First-principles data

crystal  space group  system  method  remark  result
Y2ScGa6  P6/mmm  (10-10) surface, 19.0 Å film  PBEsol  -  density of states within about 0.2 eV of the Fermi energy 0.508 states/eV per atom
Cu2MoCl6  R3  -  rVV10  -  density of states within about 0.2 eV of the Fermi energy 0.545 states/eV per atom; spin polarization near the Fermi level 99.98 %; shear modulus (VRH average) 6.50 GPa; Hill-averaged Young's modulus 17.87 GPa; C11 41.13 GPa; C12 29.37 GPa
(100)-oriented ScNiP surface  No. 62  12.5 Å thick layer  LDA  -  density of states within about 0.2 eV of the Fermi energy 0.496 states/eV per atom
(11-20)-oriented Hf2CSi surface  No. 194  6.5 Å thick layer  r2SCAN  doubtful  density of states within about 0.2 eV of the Fermi energy 0.551 states/eV per atom
(110)-oriented ScHfZn2 surface  No. 123  6.9 Å thick layer  PBEsol  -  density of states within about 0.2 eV of the Fermi energy 1.122 states/eV per atom
Ba2LuWO6  Fm-3m  -  N12  -  density of states within about 0.2 eV of the Fermi energy 0.322 states/eV per atom
(10-10)-oriented ScRhAs surface  No. 189  5.7 Å thick layer  PBEsol  -  density of states within about 0.2 eV of the Fermi energy 0.610 states/eV per atom
(001)-oriented Pd6CuAl2 surface  No. 69  6.1 Å thick layer  LDA  -  density of states within about 0.2 eV of the Fermi energy 0.424 states/eV per atom